DFT results

gas-phase reaction Bi(NMe2)3 + H2O → Bi(NMe2)2(OH) + HNMe2 by PBE0-D3(BJ) => imaginary frequency of the transition state (absolute value) 820 cm^-1, TS O-H bond distance (cleaving bond) 1.270 Å, TS Bi-N bond distance (cleaving bond) 2.300 Å, transition-state N-H bond length (bond being formed) 1.215 Å, transition-state Bi-O bond length (bond being formed) 2.591 Å
cubic CoSi₂ in Fm-3m, fluorite phase, relaxed tensile test along [100], constant confining pressure of 4 GPa, σ and ε referenced to the hydrostatically compressed crystal by RPBE (remark: past the first instability in r2SCAN) => true axial stress σt under 45% tensile strain 36.9 GPa, true axial stress σt under 47.5% tensile strain 37.7 GPa, true axial stress σt under 50% tensile strain 38.2 GPa, true axial stress σt under 52.5% tensile strain 38.6 GPa, true axial stress σt under 55% tensile strain 38.9 GPa, true axial stress σt under 57.5% tensile strain 39.0 GPa